r²SCAN+rVV10 gives a neutral P atom on As's site in clean AlAs(001)-c(4×4)β (1.28 nm² cell) (remark: this method missed its lab check) a segregation energy from the eighth atomic layer to the top atomic layer (negative if favourable) of 0.51 eV, a segregation energy from the eighth atomic layer to the second atomic layer (a fourfold site next to two anions) (negative if favourable) of 0.14 eV, a segregation energy from the eighth atomic layer to the second atomic layer (a threefold site next to one anion) (negative if favourable) of 0.25 eV, a segregation energy from layer 8 to layer 4, negative if favorable of -0.09 eV and an energy of segregation from the 8th to the 6th atomic layer (negative when favoured) of 0.01 eV.